bare W(110), Hf atom (in C10H10Hf; bonded to 8 C, and to 4 W of the surface) of reacted HfCp2Me2 (split into C10H10Hf (on W) and 2 × CH3 (on W)), coverage 0.88 per nm²; RPBE ΔSCF on r2SCAN+rVV10 geometries (remark: not checked against measurements; other products may be lower; less sure for a transition metal in a compound); core-level Hf 4f7/2 binding-energy shift (relative to Hf bonded to 12 C in gaseous HfCp2Me2, after adding the adsorbate-free surface's work function) -1.37 eV
OH-terminated m-HfO2(-111) (terminal OH: 2.3 nm⁻², bridging OH: 2.3 nm⁻²), surface Hf atom (bonded to 7 O; 1.8 Å below the adsorbate-free surface's top heavy atom) beside intact adsorbed Hf(OMe)4, coverage 0.76 per nm²; r2SCAN ΔSCF on r2SCAN+rVV10 geometries (remark: its lab check passed, but had no case like this; a bond of the surface opens; less sure for a transition metal in a compound); core-level Hf 4f7/2 binding-energy shift (relative to the substrate's own line) 0.02 eV; initial-state part of the Hf 4f7/2 shift (relative to the substrate's own line) -0.06 eV; final-state (screening) part of the Hf 4f7/2 shift (relative to the substrate's own line) 0.08 eV
Si(100)-(2×1), with one OH and one H on each dimer, and every OH on the same side of the row, Hf atom (in Cl3Hf; bonded to 3 Cl, and to 2 O of the surface) of the adsorbed product of the step O-H* + HfCl4 → O-HfCl3* + HCl, coverage 0.85 per nm²; PBEsol ΔSCF on r2SCAN+rVV10 geometries (remark: not checked against measurements; the product may have lower forms; less sure, as electrons probably drifted into a level that the hole pulls down; less sure for a transition metal in a compound); core-level Hf 4f7/2 binding-energy shift (relative to Hf bonded to 4 Cl in gaseous HfCl4) -2.69 eV
(101) surface of α-cristobalite SiO2 with a single-silanol density of 4.9 nm⁻², Hf atom (in Cl2HHfO2; bonded to 2 O and 2 Cl, and to 2 O of the surface) of the adsorbed product of the step O-HfCl3* + H2O2 → O-HfCl2(OOH)* + HCl (earlier: HfCl4 binds at O-H and loses Cl as HCl), coverage 0.61 per nm²; HSE06 ΔSCF on r2SCAN+rVV10 geometries (remark: not checked against measurements; the product may have lower forms; less sure for a transition metal in a compound); core-level Hf 4f7/2 binding-energy shift (relative to Hf bonded to 4 Cl in gaseous HfCl4) -1.00 eV
hydroxylated cubic bixbyite In2O3(111) (3.4 bridging OH/nm²), Hf atom (in C6H18HfN3; bonded to 3 N, and to 2 O of the surface) of the adsorbed product of the step O-H* + Hf(NMe2)4 → O-Hf(NMe2)3* + HNMe2, coverage 0.56 per nm²; PBEsol ΔSCF on r2SCAN+rVV10 geometries (remark: not checked against measurements; the product may have lower forms; less sure for a transition metal in a compound); core-level Hf 4f7/2 binding-energy shift (relative to Hf bonded to 4 N in gaseous Hf(NMe2)4) -0.56 eV
bare (0001)-oriented ruthenium surface, Hf atom (bonded to 12 C) of intact adsorbed HfCp2Me2, coverage 0.99 per nm²; r2SCAN ΔSCF on r2SCAN+rVV10 geometries (remark: not checked against measurements; at best metastable, as a reacted form is lower; a charge-transfer final state, so the main line may lie higher; less sure for a transition metal in a compound); core-level Hf 4f7/2 binding-energy shift (relative to Hf bonded to 12 C in gaseous HfCp2Me2, after adding the adsorbate-free surface's work function) -0.07 eV; final-state (screening) part of the Hf 4f7/2 shift (relative to Hf bonded to 12 C in gaseous HfCp2Me2, after adding the adsorbate-free surface's work function) -2.00 eV